{"formula": "C₁₂H₈O₄", "sg": "P1̄, No. 2", "xc": "r²SCAN+rVV10", "splitting of the top two valence bands [eV]": 0.68}
{"formula": "alpha-FeP4", "sg": "P21/c", "xc": "r²SCAN", "splitting of the top two valence bands [eV]": 0.02}
{"formula": "HfCu₂TeSe₂", "sg": "C2/m, No. 12", "xc": "r²SCAN", "splitting of the top two valence bands [eV]": 0.42}
{"formula": "SnHg₃Te₂Cl₆", "sg": "C2/m, No. 12", "xc": "r²SCAN+rVV10", "splitting of the top two valence bands [eV]": 0.03}